Simulation summary

compound	space group	theory	average volume per atom [Å³/atom]
cubic ordered Ge₀.₅Sn₂.₅N₄	F4̄3m	SCAN	12.6